Simulation summary

TiPtSTe$_{3}$, nanosheet, ε$_{biax}$ = -0.75% in plane | PBE (remark: doubtful) | E$_{vac}$ − E$_{F}$: 4.39 eV
WTiS$_{2}$Te$_{2}$, nanosheet | PBE (remark: doubtful) | E$_{vac}$ − E$_{F}$: 4.74 eV
VO2, sheet | PBE | E$_{vac}$ − E$_{F}$: 7.66 eV
HfNbSe$_{4}$, nanosheet | PBEsol | E$_{vac}$ − E$_{F}$: 5.01 eV